Simulation summary

Ti₄N₃S in P6₃/mmc by DFT (r2SCAN) => unscreened intraband plasma energy 3.73 eV, lowest principal unscreened plasma frequency 3.06 eV, energy of the lowest plasmon mode 16.03 eV, plasmonic FOM (−Re ε/Im ε) at 633 nm 1.2, solar-weighted absorptance of an optically thick sample 33 %, T_vis of a 10 nm film 35 %